First-principles data

| Formula | Space group | Case | Functional | Computed E_g [eV] |
|---|---|---|---|---|
| orthorhombic Ca6Pt5Au | Immm | (001) surface, 7.3 Å film | HSE06 | 0.00 |
| orthorhombic ScZrZn3 | Cmcm | (001) surface, 8.5 Å film | r2SCAN+D3(BJ)-ATM | 0.00 |
| tetragonal Pt5Pd3 | P4/mmm | (110) surface, 7.8 Å film | HSE06 | 0.00 |
| Ir2ZnAl | - | film, in (110) orientation,, about 13 Å thick, with Co for the outermost Ir | HISS | 0.00 |